Within optB88-vdW, MnNi$_{5}$ [P$\bar{6}$2m] is found to have a density of states within about 0.2 eV of the Fermi level of 1.375 states/eV per atom, a spin polarisation near the Fermi level of -39.96 % and a largest spin moment on one atom of 3.028 μB.
The (10-10) surface of Ti2InN [P63/mmc] (5.3 Å film) was studied in HSE06, where its density of states within about 0.2 eV of the Fermi level equals 0.565 states/eV per atom.